r2SCAN gives K2Mg5Pb3 (I4/mmm) a Bader partial charge averaged over K sites of 0.74 e, a Bader partial charge averaged over Mg sites of 1.35 e and a Bader partial charge averaged over Pb sites of -2.75 e.
r2SCAN gives RuIrF6 (R-3) a Bader partial charge averaged over Ru sites of 1.83 e, a Bader partial charge averaged over Ir sites of 1.81 e and a Bader partial charge averaged over F sites of -0.61 e.
r2SCAN gives HfZr2InN (P4/mmm) a Bader partial charge averaged over Hf sites of 1.06 e, a Bader partial charge averaged over Zr sites of 1.19 e, a Bader partial charge averaged over In sites of -1.37 e and a Bader partial charge averaged over N sites of -2.06 e.
r2SCAN+U gives CuNiFe4O8 (C2/m) a Bader partial charge averaged over Cu sites of 1.22 e, a Bader partial charge averaged over Ni sites of 1.33 e, a Bader partial charge averaged over Fe sites of 1.87 e and a Bader partial charge averaged over O sites of -1.26 e.